First-principles data

DD-PBE0 on HSE06 geometries gives a substitutional Ag impurity at the Si site (Ag_Si) in zinc-blende SiGe (an ordered alloy, charge -1, spin 1, about C3v symmetry, nucleus: Si with 4 Ge at 2.37 to 2.41 Å, 3.9 Å from the atom with the most spin, mean of 3 alike) (remark: the ground state is unsure) a spin-up minus spin-down electron count in the atom's Voronoi cell of 0.015 electrons.

DD-PBE0 on HSE06 geometries gives the Si–Zn complex (Si_In–Zn_In) in bixbyite indium(III) oxide in Ia-3, #206 (charge +1, spin 1/2, on the In site with 6 O at a mean 2.19 Å and the In site with 6 O at a mean 2.19 Å, about C1 symmetry, nucleus: Si with 4 O at 1.65 to 1.68 Å, part of the defect, 2.63 Å from the atom with the most spin) (remark: a lower, rearranged state exists; the isotropic part lacks core polarization) a Fermi-contact hyperfine coupling a for silicon-29 of 16.3 MHz and a b(²⁹Si) (A∥ = a + 2b) of -0.54 MHz.